Computed values

HISS gives Al$_5$P$_3$BiSb in R3m, no. 160 a computed smallest direct gap of 0.897 eV.

TM predicts that YSc$_3$O$_8$ in Cm, no. 8 has a computed smallest direct gap of 3.688 eV.

GW (G0W0 from r²SCAN) gives zinc oxide (ZnO) in P6$_3$mc, no. 186 (+1% (11-20) biaxial strain) a computed smallest direct gap of 2.173 eV. Experimentally, unstrained ZnO (adamantine, P63mc) has a band gap of 3.3 eV (300 K).

revPBE0+SOC predicts that InGa$_6$As$_7$ in R3m, no. 160 has a computed smallest direct gap of 1.437 eV.

HISS+SOC predicts that Ag$_4$TiTe$_4$ in I-42m, no. 121 (-1.5% (110) biaxial strain) has a computed smallest direct gap of 1.959 eV, an energy relative to the unstrained cell of 2.734 meV/atom and a mean in-plane stress, positive in tension of -1.002 GPa.

hybrid DFT (HSE06) predicts that K2AcScSe4 in P2/m (on the lattice of K2AcYSe4) has a computed smallest direct gap of 2.751 eV.

hybrid DFT (HSE06) predicts that magnesium pyrovanadate (Mg$_2$V$_2$O$_7$) in C2/m, no. 12 (-1.5% (100) biaxial strain) has a computed smallest direct gap of 4.335 eV.

HISS predicts that In5NP4 in R3m (-1.5% uniaxial strain along [0001]) has a computed smallest direct gap of 0.413 eV, an energy relative to the unstrained cell of 2.287 meV/atom and a uniaxial stress, positive in tension of -2.099 GPa.